First-principles data

| Compound | Case | Theory | Remark | Result |
|---|---|---|---|---|
| NH2/NH-terminated amorphous Si3N4 (4.3 NH2/nm², 4.3 NH/nm²) | reaction [C5HF6O2]* + MoCl5 → Cl* + [C5HF6O2]MoCl4 at a full inhibitor layer of hexafluoroacetylacetone (enol) (bound by Hhfac + NH2* → C5HO2F6* + NH3; 1.7 per nm²), 1.16 nm² cell, gas at 10 Pa | transition-state theory on rev-vdW-DF2//r2SCAN+rVV10 | not checked against measurements; a higher saddle may lie on the way; its edge-sharing tetrahedra may be unusually reactive; one patch of a glass that a learned potential made; the slab has a lower form; with estimated vibrations | log10 of the rate constant from the adsorbed state in s⁻¹ at 400 °C -5.0 |
| α-cristobalite SiO2(101) with 4.9 NH2 per nm² | reaction BuSH → SBu* + H* (by S-H scission, opening one of the surface's Si-O bonds; BuSH = butanethiol), 1.63 nm² cell, gas at 10 Pa | transition-state theory on optB88-vdW//r2SCAN+rVV10 | r2SCAN+rVV10 missed its lab check on sticking probabilities; the slab has a lower form; the surface is metastable, as it has a lower form; with estimated vibrations | log10 of the rate constant from the adsorbed state in s⁻¹ at 250 °C -8.6 |
| a-Al2O3 with a surface OH coverage of 7.2 per nm² | reaction O-H* + Ru(tmm)(CO)3 → O-Ru(CO)3(tmm·H)* (Ru(tmm)(CO)3 = tricarbonyl(trimethylenemethane)ruthenium) at a full inhibitor layer of aniline (bound by aniline + OH* → C6H6N* + H2O; 4.5 per nm²), less one molecule per cell,, 1.11 nm² cell, gas at 10 Pa | transition-state theory on ωB97M-V//r2SCAN+rVV10 | not checked against measurements; a surface atom is drawn up, over an unknown barrier; from a constrained structure, not a true saddle; one patch of a glass that a learned potential made; the slab has a lower form; with estimated vibrations | log10 of the rate constant from the adsorbed state in s⁻¹ at 250 °C -23.5 |
| clean (0001) surface of ruthenium | reaction [C2H5O]* + Ru(EtCp)2 → EtCp* + [C2H5O]Ru(EtCp) (Ru(EtCp)2 = bis(ethylcyclopentadienyl)ruthenium) at a full inhibitor layer of ethanol (bound by EtOH → C2H5O* + ½ H2; 5.7 per nm²), 1.57 nm² cell, gas at 10 Pa | transition-state theory on rev-vdW-DF2//r2SCAN+rVV10 | not checked against measurements; from a constrained structure, not a true saddle; the top may be a constrained point on the way into the layer; with estimated vibrations | log10 of the rate constant from the adsorbed state in s⁻¹ at 250 °C -14.5 |
| a-HfO2 with a surface OH coverage of 6.7 per nm² | reaction O-H* + HfCp(NMe2)3 → O-Hf(C5H5)(NMe2)2* + HNMe2 (HfCp(NMe2)3 = (cyclopentadienyl)tris(dimethylamido)hafnium) at a full inhibitor layer of butylamine (bound by BuNH2 + OH* → C4H10N* + H2O; 4.2 per nm²), 1.19 nm² cell, gas at 10 Pa | transition-state theory on HSE06-D3(BJ)//r2SCAN+rVV10 | not checked against measurements; a higher saddle may lie on the way; from a constrained structure, not a true saddle; one patch of a glass that a learned potential made; the true top may be higher; with estimated vibrations | log10 of the rate constant from the adsorbed state in s⁻¹ at 250 °C -21.7 |
| bare W(110) | reaction [C4H11OSi]* + Hf(NMe2)4 → NMe2* + [C4H11OSi]Hf(NMe2)3* (Hf(NMe2)4 = tetrakis(dimethylamido)hafnium) at a full inhibitor layer of methoxytrimethylsilane (bound by SiMe3(OMe) → SiC4H11O* + ½ H2; 2.7 per nm²), 1.48 nm² cell, gas at 10 Pa | transition-state theory on rev-vdW-DF2//r2SCAN+rVV10 | not checked against measurements; an unconfirmed saddle; with estimated vibrations | log10 of the rate constant from the adsorbed state in s⁻¹ at 250 °C -9.3 |
| hydroxylated monoclinic ZrO2 (-111) surface with a bridging OH density of 4.5 nm⁻² | reaction MoCl5 → MoCl4* + Cl* at a full inhibitor layer of acetylacetone (enol) (bound by Hacac + OH* → C5H7O2* + H2O; 3.0 per nm²), 1.33 nm² cell, gas at 10 Pa | transition-state theory on rev-vdW-DF2//r2SCAN+rVV10 | not checked against measurements; an unconfirmed saddle; the adsorbed precursor is ionized, so this holds only at about one per cell; with estimated vibrations | log10 of the rate constant from the adsorbed state in s⁻¹ at 400 °C 3.6 |